| compound | symmetry | case | theory | calculated electronic band gap [eV] |
|---|---|---|---|---|
| LaBi2O4Br | P4/mmm | -0.8% uniaxial strain along [100] | LDA | 1.07 |
| Bi2O2Se | I4/mmm | +3% shear strain between [001] and [110] | HSE06 | 1.16 |